We ran r²SCAN on interstitial N next to interstitial N in monoclinic HfO2 [P21/c] (charge -2, at a 3-fold site of O, C1 symmetry) and found that its bond length r(N–N) in the defect center is 1.234 angstrom and its total spin magnetic moment is 0 μ_B.

We ran HSE06 at r²SCAN's lattice on interstitial N in β-Si3N4 [P63/m] (charge -1, C1 symmetry) (remark: the structure may be metastable in r2SCAN; the defect has a further local mode, which wasn't calculated) and found that its bond length r(N–N) in the defect center is 1.509 angstrom.

When an N atom (bonded to N and O, and to Ta of the surface) of intact adsorbed N2O on bare cubic TaN(100), distorted (coverage 0.65 per nm²) is calculated with r²SCAN+rVV10 (remark: the thin slab distorts; the surface is metastable, as it has a lower form; at best metastable, as a reacted form is lower), the bond distance R(N–N) is 1.37 angstrom, the r(N-O) is 1.47 angstrom, the N–Ta(surf) bond length is 2.05 angstrom and the vertical position with respect to the top non-H surface atom prior to adsorption is 1.4 angstrom.

When an N atom (in N2, which has no bond to the surface; bonded to N; accepting an H bond from O; one of 2 alike) of reacted N2O (split into N2 (with no bond to the surface) and O (on Ti)) on TiN(111) covered by 2/3 ML O + 1/3 ML OH, both on the N sites that continue the bulk lattice (areal coverage of 1.08 per square nanometer) is calculated with r²SCAN+rVV10 (remark: an idealized termination; other products may be lower), the bond distance R(N–N) is 1.09 angstrom, the accepted H-bond length (H···acceptor, O donor) is 2.05 angstrom and the vertical position with respect to the top non-H surface atom prior to adsorption is 2.7 angstrom.